Calculated properties

tetragonal sodium antimonate (space group P4/mbm) by MACE-MPA-0+D3(BJ) (machine-learned potential) -> compression modulus 149 GPa
rhombohedral Hf₂Ti₂ZrN₅ (space group R3m) by LAK (remark: doubtful: it includes the strain energy of another functional's geometry) -> E_form -1.8 eV atom⁻¹
trigonal Nb₂TaNa₃O₉ (space group P3̄m1), under an applied pressure of 15 GPa by PBE -> calculated electronic band gap 2.0 eV
monoclinic VTiO₄ (space group P2₁/m) by PBE -> largest atomic spin magnetic moment 0.928 μB
CrCdTe2 (space group R3m) by PBEsol -> magnetization M 1.0 Bohr magnetons per atom
orthorhombic ordered Hf₀.₅Zr₀.₅Si₂ (space group F222) by PBEsol -> calculated electronic band gap 0.0 eV
cubic SnCdLi₂ (space group Fm3̄m) by r²SCAN (remark: doubtful) -> average electron speed at the Fermi level 9.419 10⁵ m/s
TaS4 (space group P4/mcc) by PBEsol -> E_form -0.7 eV atom⁻¹